Simulation summary

Formula  Space group  System  Functional  Atomic volume [Å3/atom]
In2GaAl3As4Sb2  Cm  -  PET-OMat-S (machine-learned potential)  28
LiAg2Sc3O6  C2/m  -  PBEsol  13
ordered Hg0.5Zn0.5Te  I-42d  4.5 GPa  HISS  29
Ti2InN  P63/mmc  -  AM05  14